SnPtTe3S (#156) by rVV10 => density 7.447 g/cm³, mean distance to the nearest neighbour 2.807 Å, lattice constant a 4.117 Å, lattice constant c 11.07 Å, mean distance from the Sn site to its 6 nearest neighbours 2.902 Å
magnesium silicon nitride (#156) by r²SCAN => density 3.090 g/cm³, mean distance to the nearest neighbour 1.778 Å, lattice constant a 3.082 Å, lattice constant c 5.251 Å, mean distance from the Si site to its first shell of neighbours 1.633 Å [expt.: MgSiN2 (Pna21): density 3.12 g/cm³ (X-ray density, X-ray powder diffraction)]
Rb3KBr3ClF4 (#38) by r²SCAN => density 3.487 g/cm³, mean distance to the nearest neighbour 2.503 Å, lattice constant a 5.617 Å, lattice constant b 5.643 Å, lattice constant c 19.43 Å, mean distance from Cl to its nearest neighbour 2.232 Å
ZnHgCdS3 (#156) by r²SCAN => density 5.577 g/cm³, mean distance to the nearest neighbour 2.440 Å, lattice constant a 4.032 Å, lattice constant c 10.03 Å, mean distance from the S site to its 4 nearest neighbours 2.486 Å
PtPdTi (#194) by r²SCAN => density 12.58 g/cm³, mean distance to the nearest neighbour 2.609 Å, lattice constant a 4.445 Å, lattice constant c 5.390 Å, mean distance from the Pd site to its 14 nearest neighbours 2.869 Å
InBrI2 (#2) by HSE06+D3 => density 4.143 g/cm³, mean distance to the nearest neighbour 2.633 Å, lattice constant a 7.603 Å, lattice constant b 7.516 Å, lattice constant c 7.811 Å, mean distance from the In site to its 4 nearest neighbours 2.717 Å
Cu2InYO4 (#164), m/n superlattice, m = 1, n = 1 by PBEsol => density 5.681 g/cm³, mean distance to the nearest neighbour 1.916 Å, lattice constant a 3.420 Å, lattice constant c 11.39 Å, mean distance from Y to its 6 nearest neighbours 2.242 Å, mean distance from In to its 6 nearest neighbours 2.216 Å
V2Li2SeS5 (#1) by HSE06 => density 2.523 g/cm³, mean distance to the nearest neighbour 2.183 Å, lattice constant a 6.485 Å, lattice constant b 6.536 Å, lattice constant c 6.753 Å, mean distance from Se to its nearest neighbour 2.162 Å
TiSrN2 (#122) by r²SCAN => density 4.359 g/cm³, mean distance to the nearest neighbour 2.090 Å, lattice constant a 5.610 Å, lattice constant c 7.916 Å, mean distance from Sr to its 4 nearest neighbours 2.587 Å
AsSe2S3F (#1) by rVV10 => density 3.429 g/cm³, mean distance to the nearest neighbour 2.099 Å, lattice constant a 4.214 Å, lattice constant b 4.783 Å, lattice constant c 8.834 Å, mean distance from S to its nearest neighbour 2.138 Å
SnBaLi2Te2Se2 (#42) by PBEsol => density 4.894 g/cm³, mean distance to the nearest neighbour 2.740 Å, lattice constant a 10.11 Å, lattice constant b 10.73 Å, lattice constant c 8.548 Å, mean distance from the Ba site to its 8 nearest neighbours 3.455 Å
InGaPSb (R3m) by r²SCAN => density 5.098 g/cm³, mean distance to the nearest neighbour 2.565 Å, lattice constant a 4.240 Å, lattice constant c 21.17 Å, mean distance from the P site to its 4 nearest neighbours 2.538 Å